{"formula": "Au(001) on top of MgO(001)", "xc": "r2SCAN+rVV10", "spacing [Å]": 2.75}
{"formula": "Ir(001) on top of HfSi2(111)", "xc": "r2SCAN+rVV10", "remark": "this method failed its lab check", "work of separation [J/m²]": 5.16, "work of adhesion (at most twice the metal's surface energy) [J/m²]": 5.16, "contact angle [degrees]": 63}
{"formula": "Ta2Se contact to 1L SnO", "xc": "r2SCAN+rVV10", "unrelaxed work of separation [J/m²]": 0.263, "spacing [Å]": 3.56, "work function of the contact [eV]": 3.724, "change of vacuum level on adding the sheet [eV]": 0.067}
{"formula": "Cd in place of Ga or In at the interface of In0.5Ga0.5As on InP(001)", "case": "1.43×10¹⁴ per cm²", "xc": "DFT-HSE06", "energy relative to the main interface site (in place of In, in the interior of InP) [eV]": 0.25, "energy relative to the main interface site (in place of In, in the first atomic layer of InP) [eV]": 0.03, "energy relative to the main interface site (in place of Ga, in the second atomic layer of In0.5Ga0.5As) [eV]": 0.00, "energy relative to the main interface site (in place of Ga, in the interior of In0.5Ga0.5As) [eV]": -0.07}